Computed values

| Crystal | Symmetry | Case | Functional | Density of states within about 0.4 eV of the Fermi level [states/eV per atom] |
|---|---|---|---|---|
| tetragonal Ti4In2C | I41/amd | Zr dopant on a Ti site (13-fold site), 1 out of 16 | r2SCAN | 0.722 |